Computed values

Crystal  Symmetry  Functional  Result
LuP5O14  C2/c  r²SCAN  me* (5° from [001]) 0.59 m₀; electron effective mass perpendicular to that direction 0.52 m₀
monoclinic CdPbSrO₂Br₂  Cm, No. 8  r²SCAN  me* along b 0.54 m₀; electron effective mass along a 0.89 m₀; effective electron mass along c* 4.2 m₀
tetragonal Cd₂Cs₃Br₅Cl₂  I4/mmm, No. 139  r²SCAN+rVV10  electron mass m* in the basal (ab) plane 0.29 m₀; effective mass of electrons along the crystallographic c axis 3.9 m₀
rhombohedral K₂RbSbCl₆  R3, No. 146  r²SCAN+rVV10  electron mass m* in the basal (ab) plane 4.2 m₀; effective mass of electrons along the crystallographic c axis 4.0 m₀